First-principles data

Compound, Case, Method, Remark, Lowest principal static dielectric constant, Second-largest principal static dielectric constant, Largest principal static dielectric constant
"SrTiO₃ (perovskite, 4 f.u. cell, 1 Hf in place of Ti)", "(001) film, 0% biaxial strain, space group P1, pseudocubic axes with a ≤ b, single domain, T = 0 K, constant strain", LDA, "the same calculation in r2SCAN+rVV10 missed its lab check; for one orientation of the dopants; the cell is polar, so this may be a frozen ferroelectric's response; its symmetry isn't settled; omits the quantum motion that keeps real SrTiO3 non-polar", 61.7, 117, 167
Sc-doped rutile TiO₂ with 2 Sc replacing Ti and 2 interstitial Li per 8 formula units, "lowest-energy configuration found, relaxed to zero stress, space group C2, ideal rutile axes with a ≤ b, single domain at 0 K and constant strain", r²SCAN+rVV10 with PBEsol's Born charges and ε∞, "this method missed its lab check; the cell is polar, so this may be a frozen ferroelectric's response; undoped rutile TiO2 comes out much too soft", 24.5, 63.3, 71.2